DFT results

- O vacancy with 2 added H atoms near the amorphous Al₂O₃/amorphous InGaZnO₄ interface, a-InGaZnO₄ side of interface 2, d = 6.6 Å: HISS (remark: one site in one model; a lower structure may be missing; the passivant doesn't stay bonded at the defect; a nearby site is lower; a lower state of another sort isn't counted; an unsure charge correction; not checked against measurements) Eb relative to 2 free H atoms (positive if bound), EF at the VBM of a-InGaZnO₄ 11.88 eV, total energy gain from adding 2 free H atoms, with the Fermi level in the middle of the gap of amorphous InGaZnO₄ 8.33 eV
- O vacancy with 2 added H atoms near the amorphous SiO₂/amorphous InGaZnO₄ interface, a-InGaZnO₄ side of interface 1, d = 6.4 Å: r2SCAN (remark: one site in one model; a nearby site is lower; a lower state of another sort isn't counted; a lower structure may be missing; the passivant doesn't stay bonded at the defect; includes a wider rearrangement of the stack; an unsure charge correction; its depth differs with its charge; not checked against measurements) Eb relative to 2 free H atoms (positive if bound), EF at the VBM of a-InGaZnO₄ 9.41 eV, total energy gain from adding 2 free H atoms, with the Fermi level in the middle of the gap of amorphous InGaZnO₄ 7.90 eV, Eb relative to 2 free H atoms (positive if bound), EF at the CBM of a-InGaZnO₄ 6.39 eV